{"compound": "Pt3Ni3Cd2", "space_group": "Pmmm, no. 47", "system": "spins ferromagnetic", "method": "DFT (r2SCAN)", "electronic DOS in a window of about ±0.2 eV centered on the Fermi energy [states/eV per atom]": 0.658, "spin polarisation near the Fermi level [%]": -47.54, "largest on-site spin moment [Bohr magnetons]": 0.764}
{"compound": "TaRu5Si4", "space_group": "P4/mmm, no. 123", "method": "optB88-vdW", "electronic DOS in a window of about ±0.2 eV centered on the Fermi energy [states/eV per atom]": 0.375}
{"compound": "SnNi3", "space_group": "I4/mmm, no. 139", "method": "DFT (r2SCAN)", "electronic DOS in a window of about ±0.2 eV centered on the Fermi energy [states/eV per atom]": 0.918, "VRH shear modulus G [GPa]": 69.20, "E_VRH [GPa]": 184.6, "elastic stiffness coefficient c11 [GPa]": 252.5, "elastic stiffness coefficient c12 [GPa]": 143.5, "elastic stiffness coefficient c13 [GPa]": 158.6}
{"compound": "molybdenum tribromide (MoBr3)", "space_group": "Pm-3m, no. 221", "method": "SCAN", "remark": "not the ground state; doubtful: the result may owe much to the strain of another method's geometry", "electronic DOS in a window of about ±0.2 eV centered on the Fermi energy [states/eV per atom]": 0.482, "Fermi velocity averaged over the Fermi surface [10⁵ m/s]": 1.649, "spin polarisation near the Fermi level [%]": 100, "largest on-site spin moment [Bohr magnetons]": 2.361}
{"compound": "KRuO3", "space_group": "R-3, no. 148", "system": "+4.5% biaxial strain in the (0001) plane", "method": "DFT (r2SCAN)", "remark": "doubtful: the average over energy may be far from the value at the Fermi level itself, and can even change the other way", "electronic DOS in a window of about ±0.2 eV centered on the Fermi energy [states/eV per atom]": 0.541}
{"compound": "aluminum diboride (AlB2)", "space_group": "P6/mmm, no. 191", "system": "-2% uniaxial strain along [1-100]", "method": "r2SCAN+D3(BJ)-ATM", "electronic DOS in a window of about ±0.2 eV centered on the Fermi energy [states/eV per atom]": 0.115, "E_strained − E_unstrained [meV/atom]": 6.608, "uniaxial stress σ (positive in tension) [GPa]": -12.51}
{"compound": "Zr5TaGe4", "space_group": "P4/m, no. 83", "system": "-1% biaxial strain in the (001) plane", "method": "DFT (r2SCAN)", "remark": "doubtful: the k-mesh, or the interpolation on it, may be too coarse", "electronic DOS in a window of about ±0.2 eV centered on the Fermi energy [states/eV per atom]": 0.631}
{"compound": "LaZrN2", "space_group": "R-3m, no. 166", "method": "SCAN", "electronic DOS in a window of about ±0.2 eV centered on the Fermi energy [states/eV per atom]": 0.263, "Fermi velocity averaged over the Fermi surface [10⁵ m/s]": 7.485}
{"compound": "YPd5Al4", "space_group": "P4/mmm, no. 123", "system": "+1.5% uniaxial strain along [100]", "method": "SCAN+rVV10", "remark": "doubtful", "electronic DOS in a window of about ±0.2 eV centered on the Fermi energy [states/eV per atom]": 0.365}
{"compound": "In4SSe5", "space_group": "C2/m, no. 12", "method": "DFT-PBEsol", "electronic DOS in a window of about ±0.2 eV centered on the Fermi energy [states/eV per atom]": 0.104}
{"compound": "PbMoF6", "space_group": "I4/m", "method": "PBEsol+SOC", "electronic DOS in a window of about ±0.2 eV centered on the Fermi energy [states/eV per atom]": 0.889, "largest on-site spin moment [Bohr magnetons]": 1.661, "maximum absolute site-resolved orbital moment m_orb [Bohr magnetons]": 0.236}
{"compound": "Hf3C2", "space_group": "P4/mbm, no. 127", "method": "optB88-vdW", "remark": "doubtful", "electronic DOS in a window of about ±0.2 eV centered on the Fermi energy [states/eV per atom]": 0.619}
{"compound": "Ni5CdP", "space_group": "P4/mmm, no. 123", "system": "on the lattice of Ni5InP", "method": "LDA (VWN)", "electronic DOS in a window of about ±0.2 eV centered on the Fermi energy [states/eV per atom]": 0.806}
{"compound": "CrReO6", "space_group": "P4/mmm, no. 123", "system": "on the lattice of CrMoO6", "method": "DFT (r2SCAN)", "electronic DOS in a window of about ±0.2 eV centered on the Fermi energy [states/eV per atom]": 0.300}
{"compound": "Pd2Co3Pt2Ni", "space_group": "I-4m2, no. 119", "system": "+0.75% biaxial strain in the (100) plane", "method": "DFT (r2SCAN)", "remark": "doubtful: the cells may differ in a second way, such as a distortion that only some of them made, so their differences needn't come from the stated change", "electronic DOS in a window of about ±0.2 eV centered on the Fermi energy [states/eV per atom]": 0.905}
{"compound": "manganese telluride (MnTe)", "space_group": "P4/nmm, no. 129", "system": "on the lattice of CoTe", "method": "hybrid DFT (HSE06)", "electronic DOS in a window of about ±0.2 eV centered on the Fermi energy [states/eV per atom]": 0.440, "spin polarisation near the Fermi level [%]": -27.07, "largest on-site spin moment [Bohr magnetons]": 4.014, "expt.": "unstrained MnTe (NiAs type, P63/mmc): ordered moment = 5 μB (for Mn)"}
{"compound": "TiTaRu2Al4", "space_group": "P4mm", "method": "LDA (VWN)", "electronic DOS in a window of about ±0.2 eV centered on the Fermi energy [states/eV per atom]": 0.690}
{"compound": "NbSnPtSe6", "space_group": "R3, no. 146", "system": "at 1 GPa", "method": "MVS", "electronic DOS in a window of about ±0.2 eV centered on the Fermi energy [states/eV per atom]": 0.403}
{"compound": "LaHfP2", "space_group": "R-3m, no. 166", "method": "DFT (LDA)", "electronic DOS in a window of about ±0.2 eV centered on the Fermi energy [states/eV per atom]": 0.371, "Fermi velocity averaged over the Fermi surface [10⁵ m/s]": 6.411}
{"compound": "Sc2Zn5Ga", "space_group": "Amm2, no. 38", "method": "DFT-PBEsol", "electronic DOS in a window of about ±0.2 eV centered on the Fermi energy [states/eV per atom]": 0.453}
{"compound": "TaNbSi3C5", "space_group": "P3m1, no. 156", "system": "-1% uniaxial strain along [1-100]", "method": "DFT (r2SCAN)", "electronic DOS in a window of about ±0.2 eV centered on the Fermi energy [states/eV per atom]": 0.316, "E_strained − E_unstrained [meV/atom]": 1.448, "uniaxial stress σ (positive in tension) [GPa]": -3.725}
{"compound": "neptunium monotelluride (NpTe)", "space_group": "Fm-3m, no. 225", "method": "hybrid DFT (HSE06)", "electronic DOS in a window of about ±0.2 eV centered on the Fermi energy [states/eV per atom]": 1.647, "spin polarisation near the Fermi level [%]": 80.57, "largest on-site spin moment [Bohr magnetons]": 3.993}
{"compound": "Sr4CaZn", "space_group": "P4/mmm, no. 123", "system": "-1.2% biaxial strain in the (001) plane", "method": "hybrid DFT (HSE06)", "electronic DOS in a window of about ±0.2 eV centered on the Fermi energy [states/eV per atom]": 0.985, "E_strained − E_unstrained [meV/atom]": 1.032, "average in-plane stress (tensile positive) [GPa]": -0.328}
{"compound": "Pt4Te", "space_group": "P-421c, no. 114", "method": "hybrid DFT (HSE06)", "remark": "doubtful: the average over energy may be far from the value at the Fermi level itself, and can even change the other way", "electronic DOS in a window of about ±0.2 eV centered on the Fermi energy [states/eV per atom]": 0.351}